Simulation summary

Calculations on one impact of a neutral 5 eV F atom on adsorbate-free monoclinic HfO2(-111) (incident along the normal, on a line that passes 0.80 Å from O 1.2 Å below the top and 1.59 Å from Hf 1.2 Å below the top, slab at 0 K, at the moment of the greatest force on the projectile) with r2SCAN+rVV10 on r2SCAN geometries (remark: not checked against measurements; one trajectory, not a mean) yield a relative potential energy (reference: substrate at rest, projectile far from the surface) of 1.85 eV.
With DD-PBE0 on HSE06 geometries, we obtain for the indium-boron pair (In(Si)–B(Si)) in Si-I (charge -1, spin 1/2, about C3v symmetry, nucleus: Si with 3 Si at 2.32 to 2.35 Å and 1 In at 2.56 Å, 4.19 Å from the atom with the most spin, mean of 3 alike) a Voronoi atomic spin population ρ of 0.022 electrons.